First-principles data

According to DFT-PBE, MgBaNa2PNO8 (P3) has a calculated energy gap of 4.42 eV.

At the rigid-ion Morse (force field) level, spinel Ni2GeO4 (+1.6% biaxial strain in the (001) plane, other dimensions held) shows a strain energy per atom of 6.417 meV per atom and a mean in-plane stress σ∥ (positive = tensile) of 6.050 GPa.

According to DFT-PBEsol, YSc2In2N5 (Immm) (+2% biaxial strain in the (100) plane) has a maximum first-shell N–neighbour separation r_max of 2.385 Å and a perpendicular strain ε⊥ along the (100) normal of -0.989 %.

At the PW91 level, MgNiO2 (R-3m) (+2.4% biaxial strain in the (0001) plane) shows a maximum local spin moment of 1.544 μ_B.

At the DFT (LDA) level, a sheet of CdCl2 (+1% uniaxial strain in its plane, at right angles to a shortest lattice vector) shows an electron affinity (EA) of 4.31 eV.

According to DFT (LDA), Sn2Ni2Cu3Ag (Amm2) (at 12 GPa) has a DOS within ~0.2 eV of EF of 0.390 states/eV per atom.

According to DFT (LDA), ordered LiTa0.5Nb0.5O3 (Fm-3m) (remark: doubtful: it includes the strain energy of another functional's geometry) has an E_form of -2.80 eV/atom.

According to optB88-vdW, ordered TiS0.5Se1.5 (P3m1) has a C44 of 4.85 GPa and a Voigt-Reuss-Hill Poisson ratio ν_VRH of 0.313.

According to DFT-PBE, KLaTi2O6 (Pmm2) has a volume of 12.3 Å³ per atom.

According to DFT-PBEsol, Zr4NbN5 (Immm) has an E_form of -1.82 eV/atom.

At the rSCAN level, perovskite KZnF3 (Pm-3m) (-2.25% uniaxial strain along [001]) (remark: doubtful) shows a hole effective mass (harmonic mean over directions) of 1.122 m_e.

According to DFT-PBE, Al2Hf8C3N3 (P3m1) has a calculated density of 11.41 g/cm3, an average nearest-neighbor distance of 2.355 Å, a cell length a of 3.246 Å, a unit-cell edge length c of 24.88 Å and a d_avg (Hf site to first-shell neighbours) of 2.281 Å.